First-principles data

low-density amorphous InGaZnO₄ (5.53 g/cm³), O atom (bonded to 2 In and 1 Ga; 3.75 Å from the defect) at an O vacancy (charge 0; the missing O was bonded to 2 In and 1 Ga; nearest metals In at 1.9 Å, In at 2.0 Å, Ga at 2.9 Å, Zn at 3.9 Å and Zn at 4.0 Å)
functional: LAK on r2SCAN geometries
remark: such values missed their lab check; a learned potential made the glass
electric quadrupole coupling constant C_Q of the O-17 nucleus: 4.78 MHz

amorphous In-Ga-Zn oxide (In:Ga:Zn = 3:1:2), O atom (bonded to 2 In and 1 Zn; 2.79 Å from the defect) at an O vacancy holding one H (charge +1; as H on metal; the missing O was bonded to 1 In and 3 Zn; nearest metals Zn at 2.0 Å, In at 2.1 Å, Zn at 2.4 Å, Zn at 2.5 Å and Zn at 3.4 Å)
functional: HSE06 on r2SCAN geometries
remark: such values missed their lab check; a learned potential made the glass
electric quadrupole coupling constant C_Q of the O-17 nucleus: 4.86 MHz

amorphous In-Zn oxide (In:Zn = 5:1), O atom (bonded to 4 In; 3.24 Å from the defect) at an O vacancy holding one H (charge +1; as H on metal; the missing O was bonded to 3 In; nearest metals In at 2.1 Å, In at 2.3 Å, In at 2.5 Å, In at 3.1 Å and In at 3.2 Å)
functional: LAK on r2SCAN geometries
remark: such values missed their lab check; a learned potential made the glass
electric quadrupole coupling constant C_Q of the O-17 nucleus: 2.17 MHz

amorphous In-Ga-O with In:Ga = 3:1, O atom (bonded to 4 In at 2.12 to 2.34 Å), pristine, quenched model 1
functional: r2SCAN with semicore states
remark: such values missed their lab check; a learned potential made the glass
electric quadrupole coupling constant C_Q of the O-17 nucleus: 2.04 MHz

amorphous indium gallium zinc oxide with an atomic ratio of In:Ga:Zn = 2:2:1, O atom (bonded to 1 In, 1 Ga and 1 Zn at 1.89 to 2.05 Å), pristine, quenched model 8
functional: HSE06 on r2SCAN geometries
remark: such values missed their lab check; a learned potential made the glass
electric quadrupole coupling constant C_Q of the O-17 nucleus: 4.37 MHz

amorphous indium gallium zinc oxide with an atomic ratio of In:Ga:Zn = 1:3:2, O atom (bonded to 1 Ga and 2 Zn; 2.91 Å from the defect) at an O vacancy (charge +2; the missing O was bonded to 1 In and 3 Ga; nearest metals Ga at 2.2 Å, In at 2.3 Å, Ga at 2.5 Å, Ga at 2.6 Å and Ga at 3.0 Å)
functional: LAK on r2SCAN geometries
remark: such values missed their lab check; a learned potential made the glass; the sign means little, as η is near 1
electric quadrupole coupling constant C_Q of the O-17 nucleus: 3.93 MHz

In₂O₃ in the amorphous state, O atom (bonded to 3 In; 2.22 Å from the defect) at interstitial H (charge +1; as a hydroxyl; nearest metals In at 2.6 Å, In at 2.8 Å, In at 2.9 Å, In at 3.2 Å and In at 3.3 Å)
functional: HSE06 on r2SCAN geometries
remark: such values missed their lab check; a learned potential made the glass
electric quadrupole coupling constant C_Q of the O-17 nucleus: 4.36 MHz

amorphous indium gallium zinc oxide with an atomic ratio of In:Ga:Zn = 2:1:1, O atom (bonded to 1 In and 2 Ga; 2.95 Å from the defect) at an O vacancy holding one H (charge +1; as H on metal; the missing O was bonded to 1 In, 1 Ga and 1 Zn; nearest metals Ga at 1.7 Å, Zn at 2.1 Å, In at 2.1 Å, In at 3.6 Å and In at 3.8 Å)
functional: LAK on r2SCAN geometries
remark: such values missed their lab check; a learned potential made the glass
electric quadrupole coupling constant C_Q of the O-17 nucleus: 4.29 MHz

amorphous indium gallium zinc oxide with an atomic ratio of In:Ga:Zn = 10:1:1, O atom (bonded to 4 In; 3.68 Å from the defect) at interstitial H (charge -1; as a hydroxyl; nearest metals In at 2.6 Å, Ga at 2.7 Å, In at 2.7 Å, In at 2.7 Å and In at 2.8 Å)
functional: r2SCAN
remark: such values missed their lab check; a learned potential made the glass; it may ionize in a larger cell; metals trap two of the electrons, and in HSE06 such forms are almost never as stable as charge +1
electric quadrupole coupling constant C_Q of the O-17 nucleus: 2.03 MHz
asymmetry parameter η of the electric field gradient tensor: 0.77

amorphous In-Zn-O with In:Zn = 1:5, O atom (neighbours Zn at 1.90 Å (which has 3 O), Zn at 1.92 Å (4 O), Zn at 2.01 Å (4 O), Zn at 2.04 Å (4 O); 2.4 Å from the defect) at an O vacancy (charge +2; the missing O was bonded to 4 Zn; nearest metals Zn at 1.9 Å, Zn at 2.3 Å, Zn at 2.3 Å, Zn at 2.6 Å and Zn at 3.1 Å)
functional: HSE06 on r2SCAN geometries
remark: such values missed their lab check; a learned potential made the glass
electric quadrupole coupling constant C_Q of the O-17 nucleus: -2.08 MHz
asymmetry parameter η of the electric field gradient tensor: 0.65

amorphous indium gallium zinc oxide with an atomic ratio of In:Ga:Zn = 5:1:3, O atom (bonded to 3 In and 1 Zn; 2.81 Å from the defect) at interstitial H (charge -1; as a hydroxyl; nearest metals Ga at 2.4 Å, Ga at 2.5 Å, In at 2.6 Å, Zn at 3.0 Å and In at 3.1 Å)
functional: r2SCAN
remark: such values missed their lab check; a learned potential made the glass; it may ionize in a larger cell; metals trap two of the electrons, and in HSE06 such forms are almost never as stable as charge +1; includes a lasting rearrangement of the glass
electric quadrupole coupling constant C_Q of the O-17 nucleus: 2.52 MHz
asymmetry parameter η of the electric field gradient tensor: 0.69

amorphous In-Ga-Zn oxide (In:Ga:Zn = 5:1:6), O atom (bonded to 1 Ga and 3 Zn at 1.86 to 2.09 Å), defect-free, quenched sample 1
functional: r2SCAN
remark: such values missed their lab check; a learned potential made the glass
electric quadrupole coupling constant C_Q of the O-17 nucleus: -2.41 MHz
asymmetry parameter η of the electric field gradient tensor: 0.53

amorphous In-Ga-O with In:Ga = 2:1, O atom (bonded to 3 In; 2.57 Å from the defect) at interstitial H (charge -1; as a hydroxyl; nearest metals Ga at 2.4 Å, In at 2.5 Å, Ga at 2.6 Å, In at 2.6 Å and In at 2.7 Å)
functional: LAK on r2SCAN geometries
remark: such values missed their lab check; a learned potential made the glass; metals trap two of the electrons, and in HSE06 such forms are almost never as stable as charge +1
electric quadrupole coupling constant C_Q of the O-17 nucleus: 4.06 MHz

amorphous In-Zn-O with In:Zn = 1:3, O atom (bonded to 1 In and 3 Zn; 2.56 Å from the defect) at an O vacancy holding two H (charge 0; as two H on metals; the missing O was bonded to 2 In and 2 Zn; nearest metals Zn at 1.9 Å, Zn at 2.3 Å, In at 2.4 Å, In at 2.6 Å and Zn at 2.7 Å)
functional: LAK on r2SCAN geometries
remark: such values missed their lab check; a learned potential made the glass; includes a lasting rearrangement of the glass; the sign means little, as η is near 1
electric quadrupole coupling constant C_Q of the O-17 nucleus: -2.56 MHz

amorphous indium gallium zinc oxide with an atomic ratio of In:Ga:Zn = 1:3:6, O atom (bonded to 1 In, 1 Ga and 1 Zn; 3.71 Å from the defect) at an O vacancy holding one H (charge -1; as H on metal; the missing O was bonded to 2 In, 1 Ga and 1 Zn; nearest metals In at 2.0 Å, Zn at 2.0 Å, Ga at 2.5 Å, In at 2.6 Å and Zn at 3.1 Å)
functional: LAK on r2SCAN geometries
remark: such values missed their lab check; a learned potential made the glass; the structure isn't a minimum in HSE06; metals trap two of the electrons, and in HSE06 such forms are almost never as stable as charge +1; includes a lasting rearrangement of the glass
electric quadrupole coupling constant C_Q of the O-17 nucleus: 5.71 MHz